ScBiO4 (C2/c) was studied in r2SCAN, where its atomic volume equals 12.0 A^3/atom.
Within PET-OMat-S (machine-learned potential), LaNiO2 (P4/mmm) (-0.8% biaxial strain in the (001) plane) is found to have an atomic volume of 13.3 A^3/atom.
In7As2Sb5 (R3m) (+1.5% uniaxial strain along [11-20]) was studied in r2SCAN, where its atomic volume equals 33.5 A^3/atom.
Within PBEsol, Ag3Rb2FrP2 (No. 166) is found to have an atomic volume of 28.6 A^3/atom.
Within HISS, Sn7Ge6Pb3 (No. 6) is found to have an atomic volume of 30.7 A^3/atom.
Within r2SCAN, Cd4SSeTe2 (Cm) is found to have an atomic volume of 31.0 A^3/atom.
ScMgNO (No. 123) was studied in PBEsol, where its atomic volume equals 10.5 A^3/atom.
ScPtCu (I4mm) was studied in TM, where its atomic volume equals 15.7 A^3/atom.
Bi2AgK2Rb3 (No. 166) was studied in PBEsol, where its atomic volume equals 40.1 A^3/atom.
Within r2SCAN+rVV10, Mo2TiVTe8 (No. 25) is found to have an atomic volume of 26.0 A^3/atom.
Within AM05, ZrSiC2 (No. 156) (-2.4% equibiaxial strain in (0001)) is found to have an atomic volume of 12.8 A^3/atom.
Ga5Al3Si4O20 (No. 1) was studied in r2SCAN, where its atomic volume equals 11.3 A^3/atom.
Within vdW-DF3-opt2, niobium oxide diiodide (No. 5) is found to have an atomic volume of 27.0 A^3/atom.
Within TPSS, InZnTiNb (No. 99) is found to have an atomic volume of 17.2 A^3/atom.
Within PBEsol, TaAu4 (C2/m) is found to have an atomic volume of 16.9 A^3/atom.
Within r2SCAN, AlGaN2 (No. 160) (+1% equibiaxial strain in (0001)) is found to have an atomic volume of 11.1 A^3/atom.